Task: estimate the transition-state theory on r2SCAN+rVV10 result for the reaction [C2H5O]* + Hf(NMe2)4 → NMe2* + [C2H5O]Hf(NMe2)3 (Hf(NMe2)4 = tetrakis(dimethylamido)hafnium) at a full inhibitor layer of ethanol (bound by EtOH → C2H5O* + ½ H2; 6.7 per nm²) on pristine TiN(100) (1.78 nm² cell, gas at 10 Pa) (remark: not checked against measurements; from a constrained structure, not a true saddle; with estimated vibrations).
Answer: kB T² d ln k/dT for the reaction from the adsorbed state at 250 °C 3.73 eV, log10 of the pre-exponential factor for the reaction from the adsorbed state in s⁻¹ at 250 °C 7.8, decadic logarithm of the rate coefficient in s⁻¹ for reaction out of the adsorbed state at 250 °C -28.1 and log10 of the reactive uptake coefficient at 250 °C -42.9

Task: estimate the HISS result for the Pb_Ga defect in wurtzite gallium(III) nitride (net spin 0 μB at charge +1 and 1 μB at charge 0) (remark: such values missed their lab check).
Answer: E_rel (q = +1, from the q = 0 geometry) 0.84 eV, dimensionless Huang–Rhys coupling constant S for the defect relaxing in charge state +1 from its charge 0 geometry 12, effective vibrational quantum ħΩ at charge +1 along the generalized coordinate Q between charge states +1 and 0 70 meV, E_rel (q = 0, from the q = +1 geometry) 0.76 eV, dimensionless Huang–Rhys coupling constant S for the defect relaxing in charge state 0 from its charge +1 geometry 12 and effective vibrational quantum ħΩ at charge 0 along the generalized coordinate Q between charge states +1 and 0 61 meV